AuPt2Sr6 (11-20) surface [P-31m], film 7.4 angstroms in thickness by PBEsol → E_vac − EF 2.58 eV